## CuAlI4, sheet
HSE03 results
theoretical bandgap: 1.38 eV